Computed values

* B1-MgO/B1-BeO (110) superlattice, 1 and 1 cation planes in turn, stress-free: LDA (remark: not checked against measurements; the rock-salt cell is probably only metastable) energy ΔE relative to a phase-separated mixture of 0.5 MgO (B1) and 0.5 BeO (B4) 505.7 meV per formula unit
* MgO:Be (rock salt, 8 Be_Mg in 16 f.u.), lowest arrangement found, stress-free: HSE06 on r2SCAN+rVV10 geometries (remark: not checked against measurements; the rock-salt cell is probably only metastable; the rock-salt cell is far from its ideal form) energy ΔE relative to a phase-separated mixture of 0.5 MgO (B1) and 0.5 BeO (B4) 391.8 meV per formula unit